[r2SCAN] orthorhombic Rh2GeAs (Pmn21): K_0 = 179 GPa
[PBEsol] full-Heusler Fe2TiSi: K_0 = 251 GPa
[r2SCAN] rhombohedral CaMn(BO3)2 (R-3c): K_0 = 138 GPa
[r2SCAN] tetragonal Ta7C6 (I4/mmm): K_0 = 317 GPa
[PBEsol] NaLaTa2O7 (Imma): K_0 = 155 GPa
[r2SCAN] Ca2Pt8P (Amm2): K_0 = 166 GPa
[r2SCAN] orthorhombic NaCaBiMoO6 (Pna21): K_0 = 43 GPa
[r2SCAN] LiTaIr3 (R-3m): K_0 = 194 GPa
[r2SCAN] Ta5B2C4 (Immm): K_0 = 308 GPa
[r2SCAN+U] Na4MgNiTi2O8 (P4/mmm): K_0 = 101 GPa
[r2SCAN] rhombohedral ordered Cu3Sb0.25As0.75 (R3c): K_0 = 106 GPa
[r2SCAN] AlV3O9 (C2/c): K_0 = 50 GPa
[r2SCAN+rVV10] tetragonal La4Bi2O (I4/mmm): K_0 = 65 GPa
[r2SCAN] orthorhombic ZnGeAs2 (zinc germanium arsenide) (Pmc21): K_0 = 69 GPa
[r2SCAN+rVV10] triclinic PbHg30Be8TcSe40 (P1): K_0 = 51 GPa
[r2SCAN] monoclinic MgBe2(PO4)2 (P21/c): K_0 = 102 GPa
[r2SCAN+U] PtV2O6 (C2/c): K_0 = 64 GPa
[r2SCAN] tetragonal ordered LiHf0.5Zr0.5CoSi (P-4m2): K_0 = 154 GPa
[r2SCAN] hexagonal Zr36TiAl17C18 (P-6m2): K_0 = 129 GPa
[r2SCAN+rVV10] Hg2Cd6ZnTe3Se6 (Imm2): K_0 = 51 GPa
[r2SCAN] tetragonal CaMnSi (P4/nmm): K_0 = 58 GPa
[r2SCAN+rVV10] orthorhombic Pb2PdSn3O12 (Cmmm): K_0 = 191 GPa
[r2SCAN] cubic TiTa15Pt16Ga16 (I-43m): K_0 = 191 GPa
[r2SCAN] ErZn2 (Imma): K_0 = 78 GPa
[r2SCAN+U] monoclinic Co6O7(OH)5 (P21/m): K_0 = 167 GPa
[r2SCAN+rVV10] trigonal Pt3Se2S4 (P3m1): K_0 = 49 GPa
[r2SCAN] orthorhombic Ba24Zr3RuO31S (Pmm2): K_0 = 76 GPa
[r2SCAN] half-Heusler ZrNiBi: K_0 = 115 GPa
[r2SCAN+rVV10] Li2RhBi (F-43m): K_0 = 81 GPa
[r2SCAN+rVV10] monoclinic Cu2SiSe3 (P21/c): K_0 = 55 GPa
[r2SCAN+U] cubic Cs2CoF6 (cesium hexafluorocobaltate(IV)) (Fm-3m): K_0 = 19 GPa
[r2SCAN] monoclinic BaS2 (barium disulfide) (C2/c): K_0 = 38 GPa